HSE06-D3(BJ)//r2SCAN+rVV10 with a ωB97M-V cluster correction predicts that the reaction SiH3Cl(g) → SiH3* + Cl* (dissociative adsorption) at the two atoms of one dimer (bare Ge and bare Ge) on otherwise Cl-passivated Ge(001)-2×1 surface (A = 2.56 nm² per surface cell) (remark: not checked against measurements) has a reactant adsorption energy (negative if bound) of -0.84 eV and a reaction energy relative to the separated reactants of -1.61 eV.
HSE06-D3(BJ)//r2SCAN+rVV10 gives the reaction O-H* + AsCl3 → O-AsCl2* + HCl (first ligand exchange) on α-cristobalite SiO2(101) with 4.9 single silanols per nm² (1.63 nm² cell) (remark: not checked against measurements) an E$_{ads}$ before reaction (negative = bound) of -0.64 eV, a ΔE from infinitely separated reactants to infinitely separated products of 0.05 eV, an E$_{rxn}$ at the preferred site among those considered (non-interacting reactants to non-interacting products) of -0.09 eV, a pre-desorption reaction energy E$_{rxn}$ (vs. separated reactants) of -0.26 eV and an energy of desorption of the volatile reaction product of 0.31 eV.
RPBE//r2SCAN+rVV10 gives the reaction N-H* + Y(MeCp)3 → N-Y(MeCp)2* + MeCpH (first ligand exchange) on β-Si$_3$N$_4$(0001) with NH$_2$ at 6.0 × 10¹⁴ cm⁻² and NH at 6.0 × 10¹⁴ cm⁻² (in-plane supercell area of 1.50 nm²) (remark: not checked against measurements) an E$_{ads}$ before reaction (negative = bound) of 0.89 eV, a ΔE from infinitely separated reactants to infinitely separated products of 1.18 eV, an E$_{rxn}$ at the preferred site among those considered (non-interacting reactants to non-interacting products) of 1.13 eV, a pre-desorption reaction energy E$_{rxn}$ (vs. separated reactants) of 1.72 eV and an energy of desorption of the volatile reaction product of -0.53 eV.
HSE06-D3(BJ)//r2SCAN+rVV10 gives the etch step H2O2(g) → H2O (near the surface, with no covalent bond to it) + O (on a further Si and a further Si), with the surface's Si-Si parted (the first reaction of H2O2 near the Si-Si dimer bond of (*Si)2(*SiH)SiH; biaxially strained by -2%) on H-terminated Si(100)-(2×1) (one H per dimer atom) (simulation cell of 1.14 nm²) (remark: not checked against measurements) an E$_{ads}$ of the reactant (negative if bound) of -0.21 eV and a reaction energy from separated reactants to product of -5.22 eV.